MnNi3Zn2 in P-3m1, (10-10) surface plane, film 7.0 angstroms in thickness by PBEsol → net magnetic moment 0.7 μB/atom
VAlF5 in Immm, (001) surface, 11.3 Å film by r2SCAN+D3(BJ)-ATM → net magnetic moment 0.4 μB/atom
CrHf2N4Ti2 in Cm by HSE03 → net magnetic moment 0.2 μB/atom
AgCrSrTe3 in P21/m, (010) surface plane, film 8.4 angstroms in thickness by HSEsol → net magnetic moment 0.5 μB/atom
Al3CuTi2 in P63/mmc, (10-10) surface plane, film 13.3 angstroms in thickness by LDA → net magnetic moment 0.0 μB/atom
KNaO5SmTa in P4/nmm, (100) surface plane, film 8.5 angstroms in thickness by PBEsol → net magnetic moment 0.6 μB/atom
orthorhombic gadolinium manganite, (100) surface plane, film 11.1 angstroms in thickness by r²SCAN (remark: not the ground state) → net magnetic moment 2.2 μB/atom
V5S8 in C2/m by SCAN+rVV10 → net magnetic moment 0.7 μB/atom
Y3Co2Ni in P4/mmm, (110) surface, 9.4 Å film by HSE06 → net magnetic moment 0.3 μB/atom
Hf2Ir2CoNiGa2 in P-4m2 by PBEsol → net magnetic moment 0.1 μB/atom
Co3PtZn5 in Imm2 by r²SCAN → net magnetic moment 0.5 μB/atom
wolframite-type FeVO4 in P2/c by PBEsol (remark: not the ground state) → net magnetic moment 0.8 μB/atom
AsFe5Sb3 in Imm2 by r²SCAN → net magnetic moment 1.3 μB/atom
Rh3CoAl4 in P4/mmm by LDA (VWN) → net magnetic moment 0.0 μB/atom
CrF8Sc2 in C2/m, (110) surface plane, film 10.2 angstroms in thickness by HISS → net magnetic moment 0.4 μB/atom
Cl6Na2Pu in C2/m by HSE06 → net magnetic moment 0.4 μB/atom
uranium diarsenide (UAs2) in P4/nmm by HSE06 → net magnetic moment 0.7 μB/atom
Fe3Pd2Rh in Cmmm, (100) surface plane, film 3.8 angstroms in thickness by PBEsol+SOC → net magnetic moment 1.9 μB/atom
Co8Cu2Ni in C2/m by HSE06 (remark: doubtful: the cell isn't fully relaxed) → net magnetic moment 1.5 μB/atom
Co2Ir3W, (110) surface slab, roughly 8 angstroms thick, using the ordered phase's crystallographic axes, outermost cobalt atoms replaced by nickel by HSE06 → net magnetic moment 0.7 μB/atom
Co3Fe3Ni in I4mm, (110) surface plane, film 3.5 angstroms in thickness by r²SCAN → net magnetic moment 2.2 μB/atom
Al4NiRh5 in P4/mmm by PBEsol → net magnetic moment 0.1 μB/atom
IrO4Rb4 in I4/m, (100) surface plane, film 12.2 angstroms in thickness by HLE16 (remark: not the ground state) → net magnetic moment 0.3 μB/atom
UNi2P2 in I4/mmm by PBEsol → net magnetic moment 0.3 μB/atom